HSE06 on r²SCAN geometries predicts that a Ga atom (neighbours O at 1.87, 2.00, 2.05 and 2.06 Å; H at 1.52 Å; nearest metal Ga at 3.03 Å; 1.52 Å from the defect) at an O vacancy holding one H (charge -1; as H on metal; the missing O was bonded to 3 Ga; nearest metals Ga at 1.1 Å, Ga at 1.6 Å, Ga at 2.5 Å, Ga at 3.1 Å and Ga at 3.4 Å) in glassy Ga₂O₃ (remark: such values missed their lab check; a learned potential made the glass; metals trap two of the electrons, and in HSE06 such forms are almost never as stable as charge +1) has a C_Q(⁷¹Ga) of -40.3 MHz and a quadrupolar asymmetry parameter η_Q of 0.30. DFT-r2SCAN gives In_Si at the extrinsic Frank partial in Si (space group #227) (Burgers vector 1/3⟨111⟩, line along ⟨110⟩, fault plane (111), core structure: 5/7 ring, with every atom fourfold, one defect per 15.4 Å of line) (remark: this method missed its lab check) a defect–dislocation interaction energy at defect charge q = -1, with attraction counted as positive of 1.00 eV and a defect–dislocation interaction energy at defect charge q = 0, with attraction counted as positive of 1.28 eV.